Computed values

crystal	system	method	shortest nonbonded distance from adsorbate B to surface S [Å]	largest change in B-Cl bond length on adsorption [Å]
BCl₃ on free-standing monolayer MoS₂ with 1/16 of the top-layer S atoms removed	molecularly adsorbed at 0.72 per nm²	r2SCAN+rVV10	3.27	0.005